Computed values

When Ag substituting for Ni in Ca2Ni6GeC (space group R-3m) (1 in 24) is calculated with HSE, the substitution energy E_sub is 1.2 eV.
When a neutral Se monovacancy (site 4 of 4) in BaGe₃Se₄ (space group Pm) (periodic cell with 32 atoms) is calculated with HSE, the average outward breathing displacement of the defect's nearest neighbours is -0.379 Å and the maximum host-atom displacement Δr_max is 0.593 Å.
When Ru₂Y₃Zn (space group P4/mmm) is calculated with GAM (remark: doubtful: it includes the strain energy of another functional's geometry), the formation energy per atom is -0.2 eV/atom.
When the (001) surface of PbSeO4 (space group P21/c) (10.5 Å film) is calculated with r²SCAN, the E_vac − E_VBM is 7.9 eV.
In experiments on CoFe (Pm-3m), the saturation moment per atom is 2.35 μB (CuZn type, 0 K, ordered state). We ran GGA-PBEsol on CoFe (space group Pm3̄m) and found that its net magnetization is 2.2 Bohr magnetons per atom.
We ran HSE06+D3(BJ) on a neutral Se monovacancy (next to 2 Ir and 1 Ni) in IrNiSe₄ (space group C2/m) (periodic cell with 36 atoms) and found that its near-Fermi-level density of states (DOS, window half-width ≈ 0.4 eV) is 0.283 states/eV per atom.
We ran r²SCAN on Cu₃SiTi₂ (space group P6₃/mmc) and found that its B0 is 160 GPa.
When the (100) surface of Cs2Rb2OAt2 (space group I4/mmm) (8.5 Å film) is calculated with r²SCAN+D4, the electron affinity is 1.7 eV.
When Ni incorporated on the Cu sublattice in CuNaS₃Ti (space group Pnma) (1 out of 8) is calculated with r²SCAN, the cell parameter a is 12.91 Å, the length of lattice vector b is 3.563 Å, the lattice parameter c is 9.573 Å, the average distance from the dopant site to its 8 nearest neighbors is 2.481 Å and the change in average atomic volume is -0.198 %.
We ran GGA-PBEsol on Au₂BaBi₄ (space group P4₂/mnm) and found that its near-Fermi-level density of states (DOS, window half-width ≈ 0.4 eV) is 0.459 states/eV per atom, its arithmetic mean of the Voigt and Reuss shear moduli is 12.84 GPa, its Young's modulus (Voigt–Reuss–Hill average) is 35.97 GPa, its single-crystal elastic constant C11 is 73.22 GPa, its single-crystal elastic constant C12 is 57.19 GPa and its single-crystal elastic constant C13 is 51.62 GPa.
We ran GGA-PBEsol on GaNTi₂ (101̄0) (space group P6₃/mmc) (slab thickness = 10.3 Å) and found that its near-Fermi-level density of states (DOS, window half-width ≈ 0.2 eV) is 0.733 states/eV per atom.
When Ca₂Pd₆Si (0001) (space group R3̄m) (slab thickness = 10.1 Å) is calculated with HISS, the calculated energy band gap is 0.0 eV.
When CSb₂Ti₆ (101) (space group Fm3̄m) (slab thickness = 4.8 Å) is calculated with BEEF-vdW, the work function Φ is 4.2 eV.
We ran GGA-PBEsol on Si incorporated on the As sublattice (site 2 of 2) in As₃Cs₂Mo₃ (space group P6̄m2) (1 out of 12) and found that its substitution energy E_sub is 1.3 eV.
When IrLaPd (space group Imma) is calculated with r²SCAN, the near-Fermi-level density of states (DOS, window half-width ≈ 0.4 eV) is 0.626 states/eV per atom, the arithmetic mean of the Voigt and Reuss shear moduli is 45.35 GPa, the Young's modulus (Voigt–Reuss–Hill average) is 123.5 GPa, the Poisson's ratio (Voigt–Reuss–Hill average) is 0.362, the longitudinal wave speed cL in a polycrystal is 4.091 km s⁻¹ and the speed of sound (shear waves, polycrystal) is 1.903 km s⁻¹.
When a neutral C monovacancy (site 1 of 5) in C₅Hf₂MoZr₂ (space group R3m) (pure-element reservoirs, 30-atom supercell) is calculated with r²SCAN, the energy of formation is 1.3 eV.
When BiMoTi₄ (100) (space group C2/m) (slab thickness = 14.3 Å) is calculated with HSEsol, the work function Φ is 3.5 eV.
When Zn substituting for In in Ti2MnIn (space group P4/mmm) (1 in 8) is calculated with r²SCAN+SOC (remark: doubtful: it includes the strain energy of another functional's geometry), the substitution energy E_sub is -0.1 eV.
When the (100) surface of Ag2CuSbTe4 (space group I-42m) (12.4 Å film) is calculated with GGA-PBEsol, the surface energy per unit area is 0.4 J/m^2.
When Ga incorporated on the Sn sublattice in Ag₆SbSn (space group P4/mmm) (1 out of 4) is calculated with GGA-PBEsol, the near-Fermi-level density of states (DOS, window half-width ≈ 0.4 eV) is 0.289 states/eV per atom.
When CaPPt (space group P3̄m1) is calculated with rev-vdW-DF2 (remark: doubtful), the near-Fermi-level density of states (DOS, window half-width ≈ 0.4 eV) is 0.507 states/eV per atom.
When Ga₂GeMg₃O₈ (space group Cm) is calculated with HSE, the cell parameter a is 16.86 Å, the length of lattice vector b is 3.168 Å and the lattice parameter c is 5.605 Å.
We ran GGA-PBEsol on Ge₂NbSi₂W (100) (space group C2/m) (slab thickness = 16.3 Å) and found that its near-Fermi-level density of states (DOS, window half-width ≈ 0.2 eV) is 0.468 states/eV per atom.
When Te incorporated on the Se sublattice (6-fold site) in Sc₆Se₈Zr (space group I4/mmm) (1 out of 16) is calculated with HSE, the near-Fermi-level density of states (DOS, window half-width ≈ 0.4 eV) is 0.429 states/eV per atom.
When BaCa₂P₂ (101̄1) (space group P3̄m1) (slab thickness = 10.8 Å) is calculated with HISS, the E_vac − E_VBM is 3.7 eV.
We ran DD-r²SCANH on Be2AlGaSi2N6 (space group P1) and found that its calculated energy band gap is 6.8 eV.
We ran HSE on Ag₄Nb₃O₁₂Ta (space group Im3̄m) and found that its mass per unit volume is 7.284 g/cm3, its nearest-neighbor distance averaged over all atoms is 2.139 Å, its cell parameter a is 7.904 Å, its mean bond length at the Ta site for 6-fold coordination is 1.978 Å and its mean bond length at the Nb site for 6-fold coordination is 1.975 Å.
We ran vdW-DF3-opt2 on Ga incorporated on the Al sublattice in Al₂Ru (space group Fddd) (1 out of 32) (remark: doubtful: it includes the strain energy of another functional's geometry) and found that its substitution energy E_sub is 0.4 eV.
When CuNiSr₂ (101̄0) (space group P6₃/mmc) (slab thickness = 7.2 Å) is calculated with r²SCAN+rVV10 (remark: doubtful), the near-Fermi-level density of states (DOS, window half-width ≈ 0.2 eV) is 0.732 states/eV per atom.
When a neutral As-on-Ga antisite (site 2 of 2) in AsGa₂N (space group Pmc2₁) (periodic cell with 32 atoms) is calculated with r²SCAN, the maximum host-atom displacement Δr_max is 0.321 Å.
We ran HSE on Pd incorporated on the Ni sublattice in CoHfInNi (space group F4̄3m) (1 out of 8) and found that its near-Fermi-level density of states (DOS, window half-width ≈ 0.4 eV) is 0.154 states/eV per atom, its spin polarization P close to the Fermi level is 75.35 %, its net μ_spin per cell is 16 Bohr magnetons and its max. atomic spin moment ms is 1.812 Bohr magnetons.
We ran GGA-PBEsol on Re incorporated on the Zn sublattice in stannite-type copper zinc germanium sulfide (1 out of 5) (remark: doubtful) and found that its net μ_spin per cell is 0.400 Bohr magnetons and its max. atomic spin moment ms is 0.067 Bohr magnetons.